Calculated properties

We ran PBE0-D3(BJ) on the gas-phase reaction SiF3(OEt) → SiF3 + OEt and found that its Si-O distance to the leaving ligand in the reactant is 1.595 Å, its total Wiberg-Mayer bond order to the leaving ligand is 0.83, its relaxed force constant of the bond that breaks is 567 N/m, its Bader charge on the leaving ligand in the reactant is -0.79 e and its electronic dissociation energy to unrelaxed fragments is 524 kJ/mol.
We ran PBE0-D3(BJ) on the gas-phase reaction SiCl4(thf) → SiCl4 + THF (thf: tetrahydrofuran) (remark: a ligand is only loosely held) and found that its Si-O distance to the leaving ligand in the reactant is 3.323 Å, its total Wiberg-Mayer bond order to the leaving ligand is 0.00, its Bader charge on the leaving ligand in the reactant is 0.00 e and its electronic dissociation energy to unrelaxed fragments is 19 kJ/mol.
When the gas-phase reaction Si(NMe2)3(OiPr) → Si(NMe2)3 + OiPr is calculated with PBE0-D3(BJ), the Si-O distance to the leaving ligand in the reactant is 1.646 Å, the total Wiberg-Mayer bond order to the leaving ligand is 0.74, the relaxed force constant of the bond that breaks is 441 N/m, the Bader charge on the leaving ligand in the reactant is -0.83 e and the electronic dissociation energy to unrelaxed fragments is 509 kJ/mol.
We ran PBE0-D3(BJ) on the gas-phase reaction SiF3(OCH2CF3) → SiF3 + OCH2CF3 and found that its Si-O distance to the leaving ligand in the reactant is 1.606 Å, its total Wiberg-Mayer bond order to the leaving ligand is 0.80, its relaxed force constant of the bond that breaks is 532 N/m, its Bader charge on the leaving ligand in the reactant is -0.81 e and its electronic dissociation energy to unrelaxed fragments is 514 kJ/mol.
When the gas-phase reaction SiMe3(OCH2CF3) → SiMe3 + OCH2CF3 is calculated with PBE0-D3(BJ), the Si-O distance to the leaving ligand in the reactant is 1.670 Å, the total Wiberg-Mayer bond order to the leaving ligand is 0.74, the relaxed force constant of the bond that breaks is 396 N/m, the Bader charge on the leaving ligand in the reactant is -0.85 e and the electronic dissociation energy to unrelaxed fragments is 491 kJ/mol.
We ran PBE0-D3(BJ) on the gas-phase reaction Si(OiPr)4 → Si(OiPr)3 + OiPr and found that its Si-O distance to the leaving ligand in the reactant is 1.626 Å, its total Wiberg-Mayer bond order to the leaving ligand is 0.77, its relaxed force constant of the bond that breaks is 497 N/m, its Bader charge on the leaving ligand in the reactant is -0.82 e and its electronic dissociation energy to unrelaxed fragments is 525 kJ/mol.
When the gas-phase reaction SiCl3(OPh) → SiCl3 + OPh is calculated with PBE0-D3(BJ), the Si-O distance to the leaving ligand in the reactant is 1.618 Å, the total Wiberg-Mayer bond order to the leaving ligand is 0.77, the relaxed force constant of the bond that breaks is 488 N/m, the Bader charge on the leaving ligand in the reactant is -0.80 e and the electronic dissociation energy to unrelaxed fragments is 433 kJ/mol.
We ran PBE0-D3(BJ) on the gas-phase reaction SiH(OMe)3 → SiH(OMe)2 + OMe and found that its Si-O distance to the leaving ligand in the reactant is 1.636 Å, its total Wiberg-Mayer bond order to the leaving ligand is 0.75, its relaxed force constant of the bond that breaks is 469 N/m, its Bader charge on the leaving ligand in the reactant is -0.82 e and its electronic dissociation energy to unrelaxed fragments is 502 kJ/mol.